{"formula": "K2BeSnSe4", "sg": "I-42m, no. 121", "xc": "GGA-PBEsol", "shear modulus μ [GPa]": 15, "E [GPa]": 38}
{"formula": "PaSc5C5", "sg": "Cm, no. 8", "xc": "r²SCAN", "E_f [eV atom⁻¹]": -0.61}